{"formula": "acid dissociation [Cu(C2H7O7P2)(H2O)4]⁺(aq) ⇌ [Cu(C2H6O7P2)(H2O)3](aq) + H2O + H⁺(aq)", "case": "ligand, in any protonation state: 1-hydroxyethane-1,1-diphosphonate", "xc": "LC-ωPBE-D3(BJ)/SMD//B3LYP-D4 with no outer waters and a literature proton hydration energy", "remark": "the same calculation in ωB97M-V/SMD missed its lab check; the method's mean absolute error on like measurements is 4.1 log units", "pKa (25 °C)": -4.1}
{"formula": "dissociation of aqueous [VO(OH)(H2O)4]²⁺ into [VO2(H2O)4]⁺ and H⁺", "xc": "ωB97M-V/SMD//B3LYP-D4 with no outer waters and a literature proton hydration energy", "remark": "this method missed its lab check; the method's mean absolute error on like measurements is 4.1 log units", "pKa (25 °C)": -12.1, "standard reaction free energy ΔG° at 25 °C [kJ/mol]": -69.1}
{"formula": "loss of H⁺ from [MoO3F(H2O)]⁻ to give [MoO3F(OH)]²⁻ in aqueous solution", "xc": "LC-ωPBE-D3(BJ)/SMD//B3LYP-D4 with no outer waters and a literature proton hydration energy", "remark": "the same calculation in ωB97M-V/SMD missed its lab check; the method's mean absolute error on like measurements is 4.1 log units", "pKa (25 °C)": 12.7}
{"formula": "reaction [Al(OH)2(H2O)3]⁺(aq) ⇌ [Al(OH)3(H2O)2](aq) + H⁺(aq)", "xc": "PBE0-D3(BJ)/SMD//B3LYP-D4 with no outer waters and a literature proton hydration energy", "remark": "the same calculation in ωB97M-V/SMD missed its lab check; the method's mean absolute error on like measurements is 4.1 log units", "pKa (25 °C)": 3.1}
{"formula": "dissociation of aqueous [Mn(OH)(H2O)5]²⁺ into [Mn(OH)2(H2O)4]⁺ and H⁺", "xc": "r²SCAN-D4/SMD//B3LYP-D4 with 12 explicit outer waters", "remark": "the same calculation in ωB97M-V/SMD missed its lab check; the method's mean absolute error on like measurements is 2.6 log units; a structure keeps a stray imaginary mode", "pKa (25 °C)": 1.4}
{"formula": "the aqueous equilibrium [Ni(NH3)3(H2O)3]²⁺ ⇌ [Ni(NH3)3(OH)(H2O)2]⁺ + H⁺", "xc": "LC-ωPBE-D3(BJ)/SMD//B3LYP-D4 with no outer waters and a literature proton hydration energy", "remark": "the same calculation in ωB97M-V/SMD missed its lab check; the method's mean absolute error on like measurements is 4.1 log units", "pKa (25 °C)": 15.2}
{"formula": "protolytic equilibrium [Ni(C6H4O2)(H2O)4] ⇌ [Ni(C6H4O2)(OH)(H2O)3]⁻ + H⁺ in aqueous medium", "case": "ligand, in any protonation state: catecholate", "xc": "PBE0-D3(BJ)/SMD//B3LYP-D4 with 12 explicit outer waters", "remark": "the same calculation in ωB97M-V/SMD missed its lab check; the method's mean absolute error on like measurements is 2.2 log units", "pKa (25 °C)": 10.7}
{"formula": "protolytic equilibrium [Hf(HPO4)(OH)2(H2O)3] ⇌ [Hf(HPO4)(OH)3(H2O)2]⁻ + H⁺ in aqueous medium", "case": "ligand, in any protonation state: phosphate", "xc": "r²SCAN-D4/SMD//B3LYP-D4 with 12 explicit outer waters", "remark": "the same calculation in ωB97M-V/SMD missed its lab check; the method's mean absolute error on like measurements is 2.6 log units", "pKa (25 °C)": 2.3}
{"formula": "the aqueous equilibrium C10H18N2O8²⁺ ⇌ C10H17N2O8⁺ + H⁺", "case": "ligand, in any protonation state: ethylenediaminetetraacetate", "xc": "PBE0-D3(BJ)/SMD//B3LYP-D4 with no outer waters and a literature proton hydration energy", "remark": "the same calculation in ωB97M-V/SMD missed its lab check; the method's mean absolute error on like measurements is 3.8 log units", "pKa (25 °C)": -2.5}
{"formula": "the aqueous equilibrium [AuCl3(H2O)] ⇌ [AuCl3(OH)]⁻ + H⁺", "xc": "PBE0-D3(BJ)/SMD//B3LYP-D4 with no outer waters and a literature proton hydration energy", "remark": "the same calculation in ωB97M-V/SMD missed its lab check; the method's mean absolute error on like measurements is 4.1 log units", "pKa (25 °C)": -2.1}
{"formula": "loss of H⁺ from [NbF5(OH)]⁻ to give [NbOF5]²⁻ in aqueous solution", "xc": "ωB97M-V/SMD//B3LYP-D4 with no outer waters and a literature proton hydration energy", "remark": "this method missed its lab check; the method's mean absolute error on like measurements is 4.1 log units", "pKa (25 °C)": 2.6, "standard reaction free energy ΔG° at 25 °C [kJ/mol]": 14.8}
{"formula": "aqueous equilibrium [Fe(C2H9N2)(OH)(H2O)4]³⁺ ⇌ [Fe(C2H8N2)(OH)(H2O)3]²⁺ + H2O + H⁺", "case": "ligand, in any protonation state: ethylenediamine", "xc": "ωB97M-V/C-PCM//B3LYP-D4 with no outer waters and a literature proton hydration energy", "remark": "the same calculation in ωB97M-V/SMD missed its lab check", "pKa (25 °C)": -6.7}
{"formula": "acid dissociation [Cu(C2H3O2)(H2O)5]⁺(aq) ⇌ [Cu(C2H3O2)(OH)(H2O)3](aq) + H2O + H⁺(aq)", "case": "ligand, in any protonation state: acetate", "xc": "ωB97M-V/SMD//B3LYP-D4 with no outer waters and a literature proton hydration energy", "remark": "this method missed its lab check; the method's mean absolute error on like measurements is 4.1 log units", "pKa (25 °C)": 5.6, "standard reaction free energy ΔG° at 25 °C [kJ/mol]": 31.7}
{"formula": "protolytic equilibrium [SiF3(OH)(H2O)] ⇌ [SiF3(OH)2]⁻ + H⁺ in aqueous medium", "xc": "PBE0-D3(BJ)/SMD//B3LYP-D4 with no outer waters and a literature proton hydration energy", "remark": "the same calculation in ωB97M-V/SMD missed its lab check; the method's mean absolute error on like measurements is 4.1 log units", "pKa (25 °C)": -1.6}
{"formula": "C3H8NO3⁺ = C3H7NO3 + H⁺ in aqueous solution", "case": "ligand, in any protonation state: L-serinate", "xc": "DLPNO-CCSD(T)/CBS//B3LYP-D4 plus ωB97M-V/SMD solvation with no outer waters and a literature proton hydration energy", "remark": "the same calculation in ωB97M-V/SMD missed its lab check; the method's mean absolute error on like measurements is 3.2 log units", "pKa (25 °C)": 1.9}
{"formula": "loss of H⁺ from [GeCl4(OH)(H2O)]⁻ to give [GeCl4(OH)2]²⁻ in aqueous solution", "xc": "DLPNO-CCSD(T)/CBS//B3LYP-D4 plus ωB97M-V/SMD solvation with no outer waters and a literature proton hydration energy", "remark": "the same calculation in ωB97M-V/SMD missed its lab check; the method's mean absolute error on like measurements is 4.4 log units", "pKa (25 °C)": 5.3}
{"formula": "the aqueous equilibrium C5H10NO2⁺ ⇌ C5H9NO2 + H⁺", "case": "ligand, in any protonation state: L-prolinate", "xc": "LC-ωPBE-D3(BJ)/SMD//B3LYP-D4 with no outer waters and a literature proton hydration energy", "remark": "the same calculation in ωB97M-V/SMD missed its lab check; the method's mean absolute error on like measurements is 3.8 log units", "pKa (25 °C)": 3.0}
{"formula": "dissociation of aqueous [In(C5H7O2)(H2O)4]²⁺ into [In(C5H7O2)(OH)(H2O)3]⁺ and H⁺", "case": "ligand, in any protonation state: acetylacetonate", "xc": "ωB97M-V/C-PCM//B3LYP-D4 with no outer waters and a literature proton hydration energy", "remark": "the same calculation in ωB97M-V/SMD missed its lab check; a structure keeps a stray imaginary mode", "pKa (25 °C)": -5.1}
{"formula": "protolytic equilibrium [Sn(HO2)(OH)3(H2O)2] ⇌ [Sn(HO2)(OH)4(H2O)]⁻ + H⁺ in aqueous medium", "case": "ligand, in any protonation state: peroxide", "xc": "DLPNO-CCSD(T)/CBS//B3LYP-D4 plus ωB97M-V/SMD solvation with no outer waters and a literature proton hydration energy", "remark": "the same calculation in ωB97M-V/SMD missed its lab check; the method's mean absolute error on like measurements is 4.4 log units", "pKa (25 °C)": 4.6}
{"formula": "acid dissociation [Si(OH)3(H2O)2]⁺(aq) ⇌ [Si(OH)4](aq) + H2O + H⁺(aq)", "xc": "PBE0-D3(BJ)/SMD//B3LYP-D4 with no outer waters and a literature proton hydration energy", "remark": "the same calculation in ωB97M-V/SMD missed its lab check; the method's mean absolute error on like measurements is 4.1 log units", "pKa (25 °C)": -14.9}
{"formula": "C10H16N2O8(aq) ⇌ H⁺(aq) + C10H15N2O8⁻(aq)", "case": "ligand, in any protonation state: ethylenediaminetetraacetate", "xc": "PBE0-D3(BJ)/SMD//B3LYP-D4 with 12 explicit outer waters", "remark": "the method's mean absolute error on like measurements is 1.6 log units", "pKa (25 °C)": 0.2}
{"formula": "loss of H⁺ from [NbOCl2(OH)2(H2O)]⁻ to give [NbOCl2(OH)3]²⁻ in aqueous solution", "xc": "PBE0-D3(BJ)/SMD//B3LYP-D4 with no outer waters and a literature proton hydration energy", "remark": "the same calculation in ωB97M-V/SMD missed its lab check; the method's mean absolute error on like measurements is 4.1 log units", "pKa (25 °C)": 8.1}
{"formula": "dissociation of aqueous [Fe(C3H4N2)(H2O)5]²⁺ into [Fe(C3H4N2)(OH)(H2O)4]⁺ and H⁺", "case": "ligand, in any protonation state: imidazole", "xc": "r²SCAN-D4/SMD//B3LYP-D4 with 12 explicit outer waters", "remark": "the same calculation in ωB97M-V/SMD missed its lab check; the method's mean absolute error on like measurements is 2.6 log units", "pKa (25 °C)": 6.2}
{"formula": "dissociation of aqueous [Zn(C2H3N3)(H2O)5]²⁺ into [Zn(C2H2N3)(H2O)5]⁺ and H⁺", "case": "ligand, in any protonation state: 1,2,4-triazole", "xc": "r²SCAN-D4/SMD//B3LYP-D4 with 12 explicit outer waters", "remark": "the same calculation in ωB97M-V/SMD missed its lab check; the method's mean absolute error on like measurements is 2.6 log units", "pKa (25 °C)": 6.1}